Computed values

compound; system; theory; remark; result
wurtzite aluminum nitride; complex formed by a substitutional titanium impurity at the aluminum site and a substitutional zirconium impurity at the aluminum site, charge 0, spin 1, about Cs symmetry, nucleus: Al with 4 N at 1.86 to 1.89 Å, 5.46 Å from the atom with the most spin, mean of 2 alike; HSE06; the ground state is unsure; "²⁷Al C_Q -2.07 MHz; nuclear quadrupole coupling asymmetry η 0.73; spin density integrated over the atom's Voronoi cell 0.004 electrons; l = 0 projected spin population in the atom's PAW sphere 0.001 electrons; local p-channel spin population (PAW-sphere projection) 0.002 electrons"
θ-aluminum oxide; substitutional magnesium impurity at the aluminum site, charge +1, spin 1, on the Al site with 6 O at a mean 1.93 Å, about Cs symmetry, nucleus: Al with 6 O at 1.87 to 1.97 Å, 1.97 Å from the atom with the most spin, mean of 2 alike; HSE06; -; "²⁷Al C_Q 4.65 MHz; nuclear quadrupole coupling asymmetry η 0.21; spin density integrated over the atom's Voronoi cell -0.007 electrons; l = 0 projected spin population in the atom's PAW sphere -0.002 electrons; local p-channel spin population (PAW-sphere projection) -0.004 electrons; d-orbital spin population in the atom's PAW sphere -0.002 electrons"